r2SCAN run on In₂O₃ in the amorphous phase, In atom (bonded to 5 O; 3.20 Å from the defect) at an O vacancy (charge +2; the missing O was bonded to 3 In; nearest metals In at 2.2 Å, In at 2.3 Å, In at 2.4 Å, In at 3.1 Å and In at 3.2 Å) (remark: not checked against measurements; a learned potential made the glass; without the cell's charged background, about 0.2 eV higher per unit of positive charge; with the core hole its sign may differ) finished: initial-state chemical shift of the In 1s binding energy from its mean in the defect-free film = 0.41 eV, initial-state In 1s core-level binding energy shift relative to the same atom in the defect-free structure = 0.08 eV
r2SCAN run on amorphous In-Ga-O with In:Ga = 1:2, In atom (bonded to 6 O; 3.06 Å from the defect) at interstitial H (charge -1; as a hydroxyl; nearest metals Ga at 2.5 Å, In at 2.7 Å, Ga at 2.8 Å, Ga at 3.0 Å and In at 3.1 Å) (remark: not checked against measurements; a learned potential made the glass; metals trap two of the electrons, and in HSE06 such forms are almost never as stable as charge +1; without the cell's charged background, about 0.2 eV higher per unit of positive charge; with the core hole its sign may differ) finished: initial-state chemical shift of the In 1s binding energy from its mean in the defect-free film = -0.25 eV, initial-state In 1s core-level binding energy shift relative to the same atom in the defect-free structure = 0.14 eV
r2SCAN run on amorphous 5:1:3 indium-gallium-zinc oxide, In atom (bonded to 5 O; 2.68 Å from the defect) at interstitial H (charge -1; as H on metal; nearest metals Zn at 1.7 Å, In at 1.9 Å, In at 2.7 Å, In at 3.3 Å and Ga at 3.3 Å) (remark: not checked against measurements; a learned potential made the glass; usually not the lowest form at this charge; without the cell's charged background, about 0.2 eV higher per unit of positive charge; with the core hole its sign may differ) finished: initial-state chemical shift of the In 1s binding energy from its mean in the defect-free film = -0.13 eV, initial-state In 1s core-level binding energy shift relative to the same atom in the defect-free structure = -0.08 eV
r2SCAN run on amorphous In-Ga oxide (In:Ga = 3:1), In atom (neighbours O at 2.16, 2.17, 2.20, 2.27, 2.33 and 2.33 Å; nearest metal In at 3.31 Å; 2.8 Å from the defect) at interstitial H (charge +1; as a hydroxyl; nearest metals In at 2.7 Å, In at 2.7 Å, In at 2.8 Å, Ga at 3.1 Å and In at 3.5 Å) (remark: not checked against measurements; a learned potential made the glass; without the cell's charged background, about 0.2 eV higher per unit of positive charge; with the core hole its sign may differ) finished: initial-state chemical shift of the In 1s binding energy from its mean in the defect-free film = 0.73 eV, initial-state In 1s core-level binding energy shift relative to the same atom in the defect-free structure = 0.39 eV
r2SCAN run on amorphous In-Ga-O with In:Ga = 1:1, In atom (bonded to 5 O; 3.96 Å from the defect) at interstitial H (charge -1; as H on metal; nearest metals Ga at 1.7 Å, In at 1.9 Å, Ga at 2.9 Å, Ga at 3.0 Å and In at 3.5 Å) (remark: not checked against measurements; a learned potential made the glass; usually not the lowest form at this charge; without the cell's charged background, about 0.2 eV higher per unit of positive charge; with the core hole its sign may differ) finished: initial-state chemical shift of the In 1s binding energy from its mean in the defect-free film = -0.14 eV, initial-state In 1s core-level binding energy shift relative to the same atom in the defect-free structure = -0.01 eV
r2SCAN run on amorphous In-Ga-Zn oxide (In:Ga:Zn = 3:1:1), In atom (bonded to 6 O; 3.88 Å from the defect) at an O vacancy with one H 3.9 Å away (charge +1; as H on metal; the missing O was bonded to 1 In and 3 Zn; the metals nearest to the vacant site are Zn at 2.0 Å, Zn at 2.1 Å, Zn at 2.4 Å, In at 2.5 Å and In at 3.0 Å) (remark: not checked against measurements; a learned potential made the glass; without the cell's charged background, about 0.2 eV higher per unit of positive charge; with the core hole its sign may differ) finished: initial-state chemical shift of the In 1s binding energy from its mean in the defect-free film = -0.13 eV, initial-state In 1s core-level binding energy shift relative to the same atom in the defect-free structure = 0.13 eV
r2SCAN run on amorphous In-Zn oxide (In:Zn = 5:1), In atom (bonded to 5 O; 3.05 Å from the defect) at interstitial H (charge -1; as a hydroxyl; nearest metals In at 2.6 Å, In at 2.8 Å, In at 2.8 Å, In at 2.8 Å and In at 2.8 Å) (remark: not checked against measurements; a learned potential made the glass; it may ionize in a larger cell; metals trap two of the electrons, and in HSE06 such forms are almost never as stable as charge +1; includes a lasting rearrangement of the glass; without the cell's charged background, about 0.2 eV higher per unit of positive charge; with the core hole its sign may differ) finished: initial-state chemical shift of the In 1s binding energy from its mean in the defect-free film = -0.25 eV, initial-state In 1s core-level binding energy shift relative to the same atom in the defect-free structure = 0.08 eV
r2SCAN run on amorphous InGaZnO4 (cooled at 3 K/ps), In atom (neighbours O at 2.13, 2.16, 2.18 and 2.19 Å; H at 1.78 Å; nearest metal Zn at 3.13 Å; 1.78 Å from the defect) at interstitial H (charge -1; as H on metal; nearest metals In at 1.8 Å, Zn at 2.5 Å, Ga at 2.9 Å, In at 3.1 Å and Ga at 3.1 Å) (remark: not checked against measurements; a learned potential made the glass; usually not the lowest form at this charge; includes a lasting rearrangement of the glass; without the cell's charged background, about 0.2 eV higher per unit of positive charge; with the core hole its sign may differ) finished: initial-state chemical shift of the In 1s binding energy from its mean in the defect-free film = -0.08 eV, initial-state In 1s core-level binding energy shift relative to the same atom in the defect-free structure = -0.51 eV
r2SCAN run on amorphous 10:1:1 indium-gallium-zinc oxide, In atom (bonded to 5 O; 3.31 Å from the defect) at two interstitial H from a split H2 (charge 0; as one H on metal and a hydroxyl; the metals nearest to either H are In at 1.9 Å, In at 2.0 Å, In at 2.5 Å, In at 2.6 Å and In at 2.7 Å) (remark: not checked against measurements; a learned potential made the glass; with the core hole its sign may differ) finished: initial-state chemical shift of the In 1s binding energy from its mean in the defect-free film = 0.23 eV, initial-state In 1s core-level binding energy shift relative to the same atom in the defect-free structure = 0.05 eV